- amorphous phase of InGaZnO$_{4}$ (270 K/ps quench), In atom (bonded to 6 O; 3.86 Å from the defect) at an O vacancy (charge 0; the missing O was bonded to 1 In, 1 Ga and 2 Zn; nearest metals Ga at 1.5 Å, Zn at 1.8 Å, In at 2.3 Å, Zn at 2.6 Å and Ga at 3.4 Å): r2SCAN (remark: not checked against measurements; a learned potential made the glass; the structure isn't a minimum in HSE06; includes a lasting rearrangement of the glass; with the core hole its sign may differ) In 1s binding energy shift without final-state effects, relative to the In average in the defect-free film 0.45 eV, initial-state contribution to the In 1s binding energy shift, referenced to the same atom with no defect present 0.58 eV